| Crystal | Symmetry | Case | Method | d_min(Co–Co) [Å] | Shortest Co–Al distance [Å] | d_min(Al–Al) [Å] |
|---|---|---|---|---|---|---|
| cobalt aluminide | Pm3̄m | randomly distributed Co vacancies, 11.8 defects per 100 lattice sites, i.e. 24% of the Co sublattice | GGA-PBEsol | 2.68 | 2.34 | 2.64 |